crystal  case  functional  remark  C_Q(⁷¹Ga) [MHz]
amorphous InGaZnO4 of low density (4.75 g/cm³)  Ga atom (bonded to 4 O at 1.82 to 1.94 Å), defect-free, quenched sample 4  r2SCAN with semicore states  such values missed their lab check; a learned potential made the glass; the sign means little, as η is near 1  -22.4
amorphous Ga2O3  Ga atom (bonded to 5 O at 1.85 to 2.15 Å) (the higher in coupling of 2 such), defect-free, quenched sample 2  r2SCAN with semicore states  such values missed their lab check; a learned potential made the glass  -11.8